We ran PBE0@PBE on the (100) surface of ZrSiO4 (space group I41/amd) (9.9 Å film) and found that its ionization energy is 9.10 eV.

When P substituting for C (site 2 of 5) in SiC (space group P3m1) (1 in 20) is calculated with LDA (remark: doubtful: it includes the strain energy of another functional's geometry), the substitution energy is 2.40 eV.